* Al₂Zn₂Ti₂Hf in Cm, 70% unlike-species pairs, Cm ordering: DFT (PBEsol) ΔE_f -0.33 eV atom⁻¹
* Al₃B₃N₃SbP₂ in P31m: evGW0@PBEsol computed lowest direct band-gap energy E_dir 1.406 eV, median of the energy distribution of optical transitions 6.493 eV
* ScFeC2 in Amm2: DFT (PBEsol) a-axis lattice constant 3.190 Å, unit-cell edge length b 4.460 Å, unit-cell edge length c 5.776 Å, D_calc 5.045 g/cm³, mean distance to the closest neighbouring atom 1.774 Å
* Heusler Co₂MnSb in Fm3̄m: OFR2 net magnetization 1.50 μ_B/atom
* HgAg₄Ge₂O₇ in Cc: r2SCAN meta-GGA D_calc 7.207 g/cm³, mean distance to the closest neighbouring atom 1.931 Å, a-axis lattice constant 14.38 Å, unit-cell edge length b 5.852 Å, unit-cell edge length c 9.805 Å, angle between the a and c axes of the conventional cell 96.46 °
* Cu₃Sr₂O₅ in Cmmm, -2% biaxial strain parallel to (010): BLYP mean density of states in a window of roughly ±0.2 eV centred on E_F 0.304 states/eV per atom
* In₂ZnS₂TeSe in P1: HSE06 hybrid DFT computed E_gap 1.93 eV
* GeSn₈C in R3m, at a pressure of 1.5 GPa: r2SCAN meta-GGA a-axis lattice constant 4.332 Å, unit-cell edge length c 54.07 Å, D_calc 5.862 g/cm³, mean distance to the closest neighbouring atom 2.580 Å, minimum first-shell distance around C 2.184 Å, largest C–ligand distance in the first coordination shell 2.184 Å
* C3H9ClSn in P21/m: PBE0 computed E_gap 6.78 eV
* VTiO₃ in Pm3̄m: DFT (PBEsol) (remark: not the ground state) average volume per atom 10.9 A^3/atom
* ordered MgSe₀.₈Te₀.₂ in I4/mmm: HSE06 hybrid DFT strong-absorption onset (α = 10 μm⁻¹) 3.989 eV, optical reflectance for 589 nm light 20.11 %, index of refraction n for 589 nm light 2.626, optical constant k at λ = 589 nm 0.000, index of refraction n for 193 nm light 2.126, optical constant k at λ = 193 nm 2.202
* Ni₂PtCo₃W₂ in Pmm2, -1.5% strain applied along the [001] axis: N12 average volume per atom 12.0 A^3/atom